Computed values

Compound & Case & Method & Remark & Bader charge of the attacked Sr [e] & Bader charge of the leaving O [e] & Bader charge of the molecule's N [e] & Bader charge of the transferred H [e] \\
\hline
non-crystalline SrTiO$_3$ & reaction Sr-O + NH3 → Sr-NH2 + H-O of one molecule with one Sr-O bond, at one 2.5 Å bond picked as typical, with the attacked Sr bonded to 8 O, and the leaving O to 1 Ti and 4 Sr at angles of 87°, 95°, 104° and 105° to the bond, in the product & r2SCAN+rVV10 & a learned potential made the glass; other bonds change too; the attacked bond doesn't fully break & 1.61 & -1.34 & -1.43 & 0.60 \\